Simulation summary

When the reaction O-SiH(NMe2)2* + NH2 → O-Si(NMe2)2* + NH3 (hydrogen abstraction by a radical; following O-H* + SiH(NMe2)3 → O-SiH(NMe2)2* + HNMe2; the grafted Si is bonded to one O of the surface) on (101) face of α-cristobalite (SiO2) bearing 4.9 single silanols (≡Si–OH) per square nanometre (1.63 nm² cell) is calculated with transition-state theory on HSE06-D3(BJ)//r2SCAN+rVV10 (remark: not checked against measurements; depends by tenths of an eV on whether the radical is hydrogen-bonded; depends on whether the radical takes a hydrogen bond), the log_10 r for barrier crossing from the gas phase (r in s⁻¹ per unoccupied site, p = 1 Torr, T = 200 °C) is 4.6, the log_10 r for barrier crossing from the gas phase (r in s⁻¹ per unoccupied site, p = 1 Torr, T = 300 °C) is 4.2, the log_10 r for barrier crossing from the gas phase (r in s⁻¹ per unoccupied site, p = 1 Torr, T = 400 °C) is 4.0, the log10(k/s⁻¹) from the adsorbed state at 100 °C is 11.8, the log10(k/s⁻¹) from the adsorbed state at 200 °C is 11.9 and the log10(k/s⁻¹) from the adsorbed state at 300 °C is 11.9.